rhombohedral TiTaC2 [R-3m], (11-20) face, 9.3 Å thick film by GGA-PBE (remark: doubtful: it includes the strain energy of another functional's geometry) => surface formation energy 3.54 J m⁻²